DFT results

crystal & symmetry & system & functional & remark & density of electronic states g(E) within roughly 0.4 eV on either side of the Fermi level [states/eV per atom] \\
\hline
cubic LaSc$_3$N & No. 221 & O dopant on a N site, 25% O substitution & LDA & - & 1.072 \\
stannous oxide & - & In dopant on a Sn site in a sheet, 12.5% In substitution & r²SCAN & doubtful: the average over energy may be far from the value at the Fermi level itself, and can even change the other way & 0.180 \\
orthorhombic ZnPd$_2$ & No. 62 & - & GGA-PBE & doubtful & 0.352 \\
TiMo2WGe8 & Pm & - & PW91 & - & 0.352 \\